Q: What does scalar-relativistic ωB97M-V give for an isolated pair of neutral He and Zr atoms (lowest electronic state found, relative to the separate atoms) (remark: not checked against measurements)?
A: The interaction energy (0.7 Å apart) is 75.35 eV, the interaction energy (0.8 Å apart) is 48.09 eV, the interaction energy (0.9 Å apart) is 31.54 eV, the interaction energy (1 Å apart) is 20.87 eV, the interaction energy (1.1 Å apart) is 13.75 eV and the interaction energy (1.2 Å apart) is 8.963 eV.

Q: What does scalar-relativistic LDA give for an isolated pair of neutral Ge and Y atoms (lowest electronic state found, relative to the separate atoms) (remark: not checked against measurements)?
A: The interaction energy (2.2 Å apart) is -2.297 eV.

Task: estimate the scalar-relativistic Hartree-Fock result for a free pair of neutral rhodium and palladium atoms (most stable electronic state found, E = 0 for the dissociated atoms) (remark: not checked against measurements).
Answer: interaction energy (1.4 Å apart) 34.66 eV, interaction energy (1.5 Å apart) 22.98 eV, interaction energy (1.6 Å apart) 15.30 eV, interaction energy (1.8 Å apart) 6.655 eV, interaction energy (2 Å apart) 3.047 eV and interaction energy (2.2 Å apart) 1.102 eV

Q: What does scalar-relativistic r2SCAN give for a free pair of neutral hydrogen and platinum atoms (most stable electronic state found, E = 0 for the dissociated atoms) (remark: not checked against measurements; lacks spin-orbit coupling, which matters here)?
A: The interaction energy (0.45 Å apart) is 180.7 eV, the interaction energy (0.5 Å apart) is 131.2 eV, the interaction energy (0.6 Å apart) is 70.79 eV, the interaction energy (0.7 Å apart) is 38.71 eV, the interaction energy (0.8 Å apart) is 20.74 eV and the interaction energy (0.9 Å apart) is 10.30 eV.

Task: estimate the scalar-relativistic LDA result for a free pair of neutral nitrogen and scandium atoms (most stable electronic state found, E = 0 for the dissociated atoms) (remark: not checked against measurements).
Answer: interaction energy (0.35 Å apart) 935.9 eV, interaction energy (0.4 Å apart) 677.4 eV, interaction energy (0.45 Å apart) 505.6 eV, interaction energy (0.6 Å apart) 212.0 eV, interaction energy (0.7 Å apart) 115.6 eV and interaction energy (0.8 Å apart) 61.92 eV

Task: estimate the scalar-relativistic ωB97M-V result for an isolated pair of neutral O and Co atoms (lowest electronic state found, relative to the separate atoms) (remark: not checked against measurements).
Answer: interaction energy (0.4 Å apart) 867.4 eV, interaction energy (0.45 Å apart) 603.0 eV, interaction energy (0.5 Å apart) 421.1 eV, interaction energy (0.6 Å apart) 214.1 eV, interaction energy (0.7 Å apart) 115.5 eV and interaction energy (0.8 Å apart) 65.19 eV

Q: What does scalar-relativistic ωB97M-V give for a free pair of neutral chlorine and iron atoms (most stable electronic state found, E = 0 for the dissociated atoms) (remark: not checked against measurements)?
A: The interaction energy (0.5 Å apart) is 863.1 eV, the interaction energy (0.6 Å apart) is 500.4 eV, the interaction energy (0.7 Å apart) is 284.4 eV, the interaction energy (0.8 Å apart) is 161.3 eV, the interaction energy (0.9 Å apart) is 96.37 eV and the interaction energy (1 Å apart) is 61.08 eV.

Q: What does scalar-relativistic Hartree-Fock give for a free pair of neutral rhodium and osmium atoms (most stable electronic state found, E = 0 for the dissociated atoms) (remark: not checked against measurements; lacks spin-orbit coupling, which matters here)?
A: The interaction energy (1.8 Å apart) is 6.539 eV, the interaction energy (2 Å apart) is 2.700 eV and the interaction energy (2.2 Å apart) is 1.170 eV.

Task: estimate the scalar-relativistic PBE0 result for a free pair of neutral scandium and hafnium atoms (most stable electronic state found, E = 0 for the dissociated atoms) (remark: not checked against measurements; lacks spin-orbit coupling, which matters here).
Answer: interaction energy (1.6 Å apart) 7.929 eV, interaction energy (1.8 Å apart) 2.073 eV, interaction energy (2 Å apart) -0.210 eV and interaction energy (2.2 Å apart) -0.881 eV

Q: What does scalar-relativistic PBE0 give for an isolated pair of neutral Kr and Te atoms (lowest electronic state found, relative to the separate atoms) (remark: not checked against measurements)?
A: The interaction energy (1.3 Å apart) is 75.09 eV, the interaction energy (1.4 Å apart) is 51.83 eV, the interaction energy (1.5 Å apart) is 35.64 eV, the interaction energy (1.6 Å apart) is 24.41 eV, the interaction energy (1.8 Å apart) is 11.37 eV and the interaction energy (2 Å apart) is 5.315 eV.

Q: What does scalar-relativistic LDA give for an isolated pair of neutral Mg and Mn atoms (lowest electronic state found, relative to the separate atoms) (remark: not checked against measurements)?
A: The interaction energy (0.45 Å apart) is 836.8 eV, the interaction energy (0.5 Å apart) is 611.6 eV, the interaction energy (0.6 Å apart) is 352.9 eV, the interaction energy (0.7 Å apart) is 221.0 eV, the interaction energy (0.8 Å apart) is 143.3 eV and the interaction energy (0.9 Å apart) is 92.04 eV.

Q: What does scalar-relativistic ωB97M-V give for an isolated pair of neutral Ge and Pb atoms (lowest electronic state found, relative to the separate atoms) (remark: not checked against measurements)?
A: The interaction energy (0.8 Å apart) is 579.8 eV, the interaction energy (0.9 Å apart) is 355.5 eV and the interaction energy (1 Å apart) is 219.2 eV.

Task: estimate the scalar-relativistic Hartree-Fock result for a free pair of neutral sulfur and osmium atoms (most stable electronic state found, E = 0 for the dissociated atoms) (remark: not checked against measurements; lacks spin-orbit coupling, which matters here).
Answer: interaction energy (1 Å apart) 129.1 eV, interaction energy (1.1 Å apart) 81.33 eV, interaction energy (1.2 Å apart) 51.10 eV, interaction energy (1.3 Å apart) 31.67 eV, interaction energy (1.4 Å apart) 19.35 eV and interaction energy (1.5 Å apart) 11.43 eV

Q: What does scalar-relativistic ωB97M-V give for a free pair of neutral rubidium and zirconium atoms (most stable electronic state found, E = 0 for the dissociated atoms) (remark: not checked against measurements)?
A: The interaction energy (1.3 Å apart) is 63.89 eV, the interaction energy (1.4 Å apart) is 43.99 eV, the interaction energy (1.5 Å apart) is 30.54 eV, the interaction energy (1.6 Å apart) is 21.19 eV, the interaction energy (1.8 Å apart) is 10.02 eV and the interaction energy (2 Å apart) is 4.635 eV.

Task: estimate the scalar-relativistic PBE0 result for a free pair of neutral chlorine and copper atoms (most stable electronic state found, E = 0 for the dissociated atoms) (remark: not checked against measurements).
Answer: interaction energy (0.5 Å apart) 946.6 eV, interaction energy (0.6 Å apart) 521.0 eV, interaction energy (0.7 Å apart) 284.3 eV, interaction energy (0.8 Å apart) 162.2 eV, interaction energy (0.9 Å apart) 96.95 eV and interaction energy (1 Å apart) 59.85 eV

Q: What does scalar-relativistic MP2 give for a free pair of neutral calcium and hafnium atoms (most stable electronic state found, E = 0 for the dissociated atoms) (remark: not checked against measurements; lacks spin-orbit coupling, which matters here)?
A: The interaction energy (1 Å apart) is 138.1 eV, the interaction energy (1.1 Å apart) is 90.40 eV, the interaction energy (1.2 Å apart) is 59.63 eV, the interaction energy (1.3 Å apart) is 39.86 eV, the interaction energy (1.4 Å apart) is 26.84 eV and the interaction energy (1.5 Å apart) is 18.23 eV.

Q: What does scalar-relativistic MP2 give for an isolated pair of neutral Cr and Ta atoms (lowest electronic state found, relative to the separate atoms) (remark: not checked against measurements; lacks spin-orbit coupling, which matters here; far from CCSD(T), as second order isn't enough)?
A: The interaction energy (1.2 Å apart) is 32.54 eV and the interaction energy (1.3 Å apart) is 13.81 eV.

Q: What does scalar-relativistic PBE0 give for a free pair of neutral helium and beryllium atoms (most stable electronic state found, E = 0 for the dissociated atoms) (remark: not checked against measurements)?
A: The interaction energy (0.05 Å apart) is 1801.7 eV, the interaction energy (0.07 Å apart) is 1173.6 eV, the interaction energy (0.1 Å apart) is 724.3 eV, the interaction energy (0.125 Å apart) is 527.9 eV, the interaction energy (0.15 Å apart) is 404.0 eV and the interaction energy (0.2 Å apart) is 260.4 eV.

Task: estimate the scalar-relativistic r2SCAN result for a free pair of neutral chromium and selenium atoms (most stable electronic state found, E = 0 for the dissociated atoms) (remark: not checked against measurements).
Answer: interaction energy (1.2 Å apart) 43.63 eV, interaction energy (1.3 Å apart) 27.60 eV, interaction energy (1.4 Å apart) 16.72 eV, interaction energy (1.5 Å apart) 9.468 eV, interaction energy (1.6 Å apart) 4.658 eV and interaction energy (1.8 Å apart) -0.500 eV

Task: estimate the scalar-relativistic MP2 result for a free pair of neutral helium and cadmium atoms (most stable electronic state found, E = 0 for the dissociated atoms) (remark: not checked against measurements).
Answer: interaction energy (0.3 Å apart) 847.9 eV, interaction energy (0.35 Å apart) 585.3 eV, interaction energy (0.4 Å apart) 412.3 eV, interaction energy (0.45 Å apart) 297.0 eV, interaction energy (0.5 Å apart) 219.0 eV and interaction energy (0.6 Å apart) 127.0 eV

Q: What does scalar-relativistic r2SCAN give for a free pair of neutral beryllium and cobalt atoms (most stable electronic state found, E = 0 for the dissociated atoms) (remark: not checked against measurements)?
A: The interaction energy (0.35 Å apart) is 623.3 eV, the interaction energy (0.4 Å apart) is 441.1 eV, the interaction energy (0.45 Å apart) is 322.1 eV and the interaction energy (0.5 Å apart) is 239.5 eV.

Task: estimate the scalar-relativistic PBE0 result for a free pair of neutral germanium and osmium atoms (most stable electronic state found, E = 0 for the dissociated atoms) (remark: not checked against measurements).
Answer: interaction energy (0.8 Å apart) 482.1 eV and interaction energy (0.9 Å apart) 292.7 eV

Q: What does scalar-relativistic CCSD(T) give for a free pair of neutral phosphorus and vanadium atoms (most stable electronic state found, E = 0 for the dissociated atoms) (remark: not checked against measurements; less sure, as one determinant describes the pair poorly)?
A: The interaction energy (1.1 Å apart) is 41.05 eV.

Q: What does scalar-relativistic CCSD(T) give for an isolated pair of neutral Ti and Ba atoms (lowest electronic state found, relative to the separate atoms) (remark: not checked against measurements; less sure, as one determinant describes the pair poorly)?
A: The interaction energy (1.4 Å apart) is 37.15 eV, the interaction energy (1.5 Å apart) is 25.26 eV, the interaction energy (1.6 Å apart) is 17.16 eV, the interaction energy (2.2 Å apart) is 1.674 eV, the interaction energy (2.4 Å apart) is 0.807 eV and the interaction energy (2.6 Å apart) is 0.339 eV.